First-principles data

Q: What does DFT (r2SCAN) give for Mn₁₆Ba₇P₁₆ (C2/m)?
A: The net moment is 0.0 μB per atom.

Q: What does DFT (PBE) give for GaYF₆ (R3̄)?
A: The net moment is 0.0 μB per atom.

Q: What does DFT (PBE) give for RuYGe (P4/nmm)?
A: The net moment is 0.0 μB per atom.

Task: estimate the DFT (r2SCAN) result for SnNi₂Lu₂ (Immm).
Answer: net moment 0.0 μB per atom